Formula	Symmetry	System	Method	Result
monoclinic calcium magnesium nitride Ca2MgN2	C2/m	+0.5% equibiaxial strain in (001)	r2SCAN+D3(BJ)-ATM	strain energy Es 0.430 meV/atom; half-trace of the in-plane stress tensor (compression negative) 0.800 GPa
orthorhombic lead monoxide (PbO)	Pnma	-1% equibiaxial strain in (100)	rVV10	strain energy Es 0.741 meV/atom; half-trace of the in-plane stress tensor (compression negative) -0.646 GPa
In3AlP4	I-42m	-1.6% biaxial strain in the (100) plane	PET-OMAD-S (machine-learned potential)	strain energy Es 3.523 meV/atom; half-trace of the in-plane stress tensor (compression negative) -1.487 GPa
tetragonal calcium tungsten oxide (CaWO4)	I4_1/a	uniaxially strained by +1.5% along [001]	PBEsol	strain energy Es 0.939 meV/atom; uniaxial stress (+ tensile, − compressive) 1.558 GPa
tetragonal Ti-Mo-Cu compound TiMoCu	P4/nmm	-1.5% equibiaxial strain in (100)	EAM (force field)	strain energy Es 4.210 meV/atom; half-trace of the in-plane stress tensor (compression negative) -2.967 GPa
orthorhombic ordered Cd0.5Mg0.5S0.5Te0.5	Pmm2	-2.25% equibiaxial strain in (100)	LDA	strain energy Es 6.734 meV/atom; half-trace of the in-plane stress tensor (compression negative) -1.682 GPa
cubic titanium ruthenium germanide TiRu2Ge	Fm-3m	+3.6% [110]/[001] shear strain	PET-MAD-S 1.6 (machine-learned potential)	strain energy Es 5.792 meV/atom; shear component of the stress tensor 3.707 GPa
trigonal Ge3Si2C	P3m1	+1.6% equibiaxial strain in (11-20)	PET-OMat-S (machine-learned potential)	strain energy Es 5.317 meV/atom; half-trace of the in-plane stress tensor (compression negative) 2.791 GPa
cubic titanium iron cobalt silicide TiFeCoSi	F-43m	+0.75% equibiaxial strain in (001)	MACE-MPA-0 (machine-learned potential)	strain energy Es 1.605 meV/atom; half-trace of the in-plane stress tensor (compression negative) 2.973 GPa
tetragonal SnGeSi4	I-4m2	+2.4% [110]/[001] shear strain	PBEsol	strain energy Es 2.444 meV/atom; shear component of the stress tensor 1.447 GPa
tetragonal silicon carbide (SiC)	P4_2/mnm	+0.8% equibiaxial strain in (001)	r²SCAN	strain energy Es 2.045 meV/atom; half-trace of the in-plane stress tensor (compression negative) 3.868 GPa
Ga6P2As3Sb	P-4m2	+2% biaxial strain in the (001) plane	GFN1-xTB (tight binding)	strain energy Es 5.054 meV/atom; half-trace of the in-plane stress tensor (compression negative) 1.619 GPa